Calculated properties

crystal	case	functional	remark	gas-phase electronic part of the Gibbs energy barrier at 25 °C [kJ/mol]	continuum solvation part of the Gibbs energy barrier at 25 °C [kJ/mol]	zero-point part of the Gibbs energy barrier at 25 °C [kJ/mol]	thermal enthalpy part of the Gibbs energy barrier at 25 °C [kJ/mol]	entropic (-TΔS) part of the Gibbs energy barrier at 25 °C [kJ/mol]
reaction of Si(OH)3–N(CH3)2 (model compound for SiCN) with HF and the H3O⁺ ion that cleaves the Si–N linkage in water	microsolvated by 3 additional H2O, c(preassociated etchant) = 1 mol/L, associative path	ωB97M-V/SMD//B3LYP-D4	this method missed its lab check; ωB97M-V's Si-N barriers are far below those from measured etch rates	79.2	-39.6	-6.6	-0.2	-0.3
Si-O bond-breaking reaction between H2O and SiF3-OH in liquid water	+3 explicit H2O, pure H2O, associative	ωB97M-V/SMD//B3LYP-D4	this method missed its lab check	-21.8	-8.5	8.0	-0.9	43.7
aqueous Sn(OH)3-OSn(OH)3 + H2SO4 reaction (Sn–O cleavage, SnO2 cluster model)	explicit solvation by 3 extra waters, 1 molar etchant in preassociated form, bond from metal to entering group formed first	ωB97M-V/SMD//B3LYP-D4	this method missed its lab check; the metal has fewer neighbors than in many solids, so may react far more easily than its film; the metal may hold too few waters; ωB97M-V's barriers on metals are below measured ones; forms with a further bridge, which can be much lower, were left out	113.0	-50.8	-5.2	1.0	-4.2
the aqueous cleavage of the Ga-O bond of Ga(OH)2(H2O)-OGa(OH)2(H2O) (a cluster model of Ga2O3) by HF with H3O⁺	3 further explicit waters, etchant at 1 mol/L, its parts already together, a path on which the metal first binds the new group	ωB97M-V/SMD//B3LYP-D4	this method missed its lab check; the metal has fewer neighbors than in many solids, so may react far more easily than its film; the metal may hold too few waters; ωB97M-V's barriers on metals are below measured ones; forms with a further bridge, which can be much lower, were left out	83.1	-30.7	-2.1	-1.9	2.7
reaction of the F⁻ anion with Ge(SiH3)(OH)2–SiH3 (model compound for SiGe) that cleaves the Ge–Si linkage in water	no further explicit waters, etchant at 1 mol/L, associative path	ωB97M-V/SMD//B3LYP-D4	this method missed its lab check; with so few waters the separated reactants lie too high, so the etchant seems too reactive; ωB97M-V's barriers for Ge and SiGe are far above those from measured etch rates	101.6	0.9	-18.4	-0.2	-1.4
the aqueous cleavage of the Si-F bond of Si(OSiH3)3-F (a cluster model of fluorinated SiO2) by HO2⁻ (keeping its O-O bond)	3 further explicit waters, etchant at 1 mol/L, associative path	ωB97M-V/SMD//B3LYP-D4	this method missed its lab check	44.4	-12.0	-4.3	1.5	-2.9
wet-chemical Ge-H bond oxidation by aqueous H2O2 in a GeH(SiH3)F-H cluster representing SiGe	stepwise oxidative pathway, 1 M etchant, 3 added explicit waters	ωB97M-V/SMD//B3LYP-D4	this method missed its lab check; probably too high, as this functional overestimates saddles with a long O-O bond; ωB97M-V's barriers for Ge and SiGe are far above those from measured etch rates	64.7	30.8	-1.9	1.8	45.5
H3O⁺-mediated hydrolytic rupture of the Ti–N bond of the oxidized titanium nitride surface model Ti(OH)3-NHTi(OH)3 in aqueous acid	3 more waters included explicitly, 1 mol dm⁻³ etchant, proceeds by hydrolysis	ωB97M-V/SMD//B3LYP-D4	this method missed its lab check; the metal has fewer neighbors than in many solids, so may react far more easily than its film; the metal may hold too few waters; ωB97M-V's barriers on metals are below measured ones; forms with a further bridge, which can be much lower, were left out	43.2	-0.5	-11.8	5.3	-11.8
two-HF pathway for Sn–O cleavage in the Sn(OH)3-OSn(OH)3 model of SnO2 in aqueous solution	explicit solvation by 3 extra waters, 1 molar etchant in preassociated form, bond from metal to entering group formed first	ωB97M-V/SMD//B3LYP-D4	this method missed its lab check; the metal has fewer neighbors than in many solids, so may react far more easily than its film; the metal may hold too few waters; ωB97M-V's barriers on metals are below measured ones; forms with a further bridge, which can be much lower, were left out	52.8	4.9	4.5	-1.5	2.8
acidic Si–O hydrolysis (cluster: Si(CH3)2F-OSiH3, model for: low-k SiCOH, etchant: aq. H3O⁺)	associative attack at 1 molar etchant, with 3 more water molecules included explicitly	ωB97M-V/SMD//B3LYP-D4	this method missed its lab check; probably too high, as the hydronium must stay beside the bond	-3.5	36.0	6.9	-3.8	61.2
oxidation of SiH(SiH3)2–GeH3 (SiGe model cluster) at the Si–Ge bond by CH3COOOH(aq)	microsolvated by 3 additional waters, 1 mol/L etchant, concerted oxidation	ωB97M-V/SMD//B3LYP-D4	this method missed its lab check; ωB97M-V's barriers for Ge and SiGe are far above those from measured etch rates	120.4	-46.7	-3.0	-0.7	56.2
aqueous cleavage of the In-O bond of In(OH)2(H2O)-OSn(OH)3 (a cluster model of an oxide of In, Ga, Zn or Sn, such as IGZO or ITO) by HF2⁻	3 additional explicit waters, etchant concentration 1 mol/L, via initial coordination of the entering group to the metal	ωB97M-V/SMD//B3LYP-D4	this method missed its lab check; rough, as its top isn't a saddle; the metal has fewer neighbors than in many solids, so may react far more easily than its film; the metal may hold too few waters; ωB97M-V's barriers on metals are below measured ones; forms with a further bridge, which can be much lower, were left out	10.3	26.4	-2.9	0.0	-1.0
aqueous cleavage of the Si-N bond of SiF2-NH in the ring SiF2NH(SiH2NH)2 (a cluster model of silicon nitride) by F⁻	associative attack at 1 molar etchant, with 3 more water molecules included explicitly	ωB97M-V/SMD//B3LYP-D4	this method missed its lab check; ωB97M-V's Si-N barriers are far below those from measured etch rates	-44.3	38.2	13.5	-5.4	69.8
cleavage of the Si-O bond in the hydrogen silsesquioxane model cluster SiH3-OSiH3 by aqueous OH⁻	associative attack at 1 molar etchant, with 3 more water molecules included explicitly	ωB97M-V/SMD//B3LYP-D4	this method missed its lab check; rough, as its top isn't a saddle	-23.3	4.8	7.9	1.4	46.5
Si-O bond breaking by H2O2(aq), without O-O scission, in SiO2 modeled as a Si(OH)3-OSiH3 cluster	associative attack at 1 molar etchant, with 3 more water molecules included explicitly	ωB97M-V/SMD//B3LYP-D4	this method missed its lab check	-27.7	58.8	4.6	-0.8	55.0
aqueous cleavage of the Ti-N bond of Ti(NH2)3-NHTi(NH2)3 (a cluster model of a nitrogen-rich nitride of Ti) by HF with H3O⁺	explicit solvation by 3 extra waters, 1 molar etchant in preassociated form, bond from metal to entering group formed first	ωB97M-V/SMD//B3LYP-D4	this method missed its lab check; the vibrations don't confirm a saddle; a lower path may exist; the metal has fewer neighbors than in many solids, so may react far more easily than its film; the metal may hold too few waters; ωB97M-V's barriers on metals are below measured ones; forms with a further bridge, which can be much lower, were left out	62.5	72.1	-12.3	-0.8	3.3
the aqueous cleavage of the B-O bond of BF2-OSi(OH)3 (a cluster model of borosilicate glass) by HF2⁻	3 further explicit waters, etchant at 1 mol/L, associative path	ωB97M-V/SMD//B3LYP-D4	this method missed its lab check; rough, as its top isn't a saddle; a lower path may exist	149.6	-23.0	-6.1	4.6	-12.7
neutral hydrolysis of the Si-O bond in the silicon oxynitride cluster model Si(NH2)(OH)2-OSiH3 in water	+3 explicit H2O, pure H2O, associative	ωB97M-V/SMD//B3LYP-D4	this method missed its lab check; probably overstates the barrier, as another protonated group would leave first	124.9	-46.4	-7.8	-0.8	0.6
aqueous GaCl2(H2O)-AsH2 + HF reaction (Ga–As cleavage, GaAs cluster model)	3 additional explicit waters, etchant concentration 1 mol/L, via initial coordination of the entering group to the metal	ωB97M-V/SMD//B3LYP-D4	this method missed its lab check; the metal has fewer neighbors than in many solids, so may react far more easily than its film; the metal may hold too few waters; ωB97M-V's barriers on metals are below measured ones	-23.8	23.5	-2.3	0.1	52.6
aqueous cleavage of the Si-O bond of Si(CH3)3-OSi(OH)3 (a cluster model of a silylated oxide or low-k film) by NH3	1 M etchant, +3 explicit H2O, direct reaction, no adduct formed	ωB97M-V/SMD//B3LYP-D4	this method missed its lab check	146.9	-109.4	14.3	-3.3	60.5
aqueous SiF3-OSiH3 + H3PO4 reaction (Si–O cleavage, SiO2 cluster model)	associative attack at 1 molar etchant, with 3 more water molecules included explicitly	ωB97M-V/SMD//B3LYP-D4	this method missed its lab check	-38.7	19.9	7.0	-4.8	66.1
aqueous oxidation of the Si-H bond of Si(SiH3)(NH2)(OH)-H (a cluster model of silicon with nitrogen) by peracetic acid	stepwise oxidative pathway, 1 M etchant, 3 added explicit waters	ωB97M-V/SMD//B3LYP-D4	this method missed its lab check; probably overstates the barrier, as another protonated group would leave first	92.8	-31.9	-5.4	-1.7	2.5
the aqueous cleavage of the Si-C bond of SiF3-CH2CH2SiH3 (a cluster model of SiC or SiCO) by water	3 further explicit waters, in pure water, associative path	ωB97M-V/SMD//B3LYP-D4	this method missed its lab check	131.4	-29.0	-1.8	-2.7	50.5
aqueous Y(OH)2(H2O)-OY(OH)2(H2O) + HCl reaction (Y–O cleavage, Y2O3 cluster model)	explicit solvation by 3 extra waters, 1 molar etchant in preassociated form, bond from metal to entering group formed first	ωB97M-V/SMD//B3LYP-D4	this method missed its lab check; the metal has fewer neighbors than in many solids, so may react far more easily than its film; the metal may hold too few waters; ωB97M-V's barriers on metals are below measured ones; forms with a further bridge, which can be much lower, were left out	31.4	21.5	-0.8	-4.0	7.4
aqueous cleavage of the Si-O bond of SiF2-O in the ring SiF2O(SiH2O) (a cluster model of strained SiO2) by F⁻	associative attack at 1 molar etchant, with 3 more water molecules included explicitly	ωB97M-V/SMD//B3LYP-D4	this method missed its lab check; rough, as its top isn't a saddle	-30.1	7.9	8.8	1.4	50.9
Si-Si bond cleavage in Si(OH)3-SiH3 (a cluster model of silicon) by HF in aqueous solution	no further explicit waters, etchant at 1 mol/L, direct path with no adduct	ωB97M-V/SMD//B3LYP-D4	this method missed its lab check	116.8	15.1	-0.2	-3.2	34.9
cleavage of the Si–N bond of the silicon nitride cluster model Si(NHSiH3)3-NH2 by H3PO4 in aqueous solution	associative attack at 1 molar etchant, with 3 more water molecules included explicitly	ωB97M-V/SMD//B3LYP-D4	this method missed its lab check; ωB97M-V's Si-N barriers are far below those from measured etch rates	-54.9	88.1	-7.8	0.0	-1.6
the aqueous cleavage of the Si-N bond of Si(OH)3-NHSiH3 (a cluster model of silicon nitride) by water (helped by HF)	3 further explicit waters, etchant at 1 mol/L, associative path	ωB97M-V/SMD//B3LYP-D4	this method missed its lab check; ωB97M-V's Si-N barriers are far below those from measured etch rates	78.7	-14.9	-6.0	-2.1	3.0
aqueous cleavage of the Sn-O bond of Sn(CH3)(OH)2-OSn(OH)2CH3 (a cluster model of a tin-oxo resist) by OH⁻	3 more waters included explicitly, 1 mol dm⁻³ etchant, proceeds by hydrolysis	ωB97M-V/SMD//B3LYP-D4	this method missed its lab check; rough, as its top isn't a saddle; the metal has fewer neighbors than in many solids, so may react far more easily than its film; the metal may hold too few waters; ωB97M-V's barriers on metals are below measured ones; forms with a further bridge, which can be much lower, were left out	35.4	6.5	-6.7	0.4	-2.1
the aqueous oxidation of the Ge-Si bond of GeH-Si at a corner of a ten-atom cage cut from silicon and capped with H, as on a (111) face, with Si elsewhere (a cluster model of SiGe) by H2O2	3 further explicit waters, etchant at 1 mol/L, multistep oxidation	ωB97M-V/SMD//B3LYP-D4	this method missed its lab check; ωB97M-V's barriers for Ge and SiGe are far above those from measured etch rates	52.0	19.2	-1.9	-2.5	58.6
Si-C bond breaking by HF2⁻ in the water-solvated Si(CH3)3-CH3 cluster model of a low-permittivity organosilicate	1 M etchant, +3 explicit H2O, direct reaction, no adduct formed	ωB97M-V/SMD//B3LYP-D4	this method missed its lab check; B3LYP-D4 and ωB97M-V disagree, so the saddle may be misplaced	87.6	32.6	1.1	2.7	47.2
aqueous Si–H cleavage reaction between HF and Si(OSiH3)(SiH3)2-H (a molecular model of the native oxide layer on Si)	associative attack at 1 molar etchant, with 3 more water molecules included explicitly	ωB97M-V/SMD//B3LYP-D4	this method missed its lab check	41.0	-20.4	-2.4	-0.3	53.6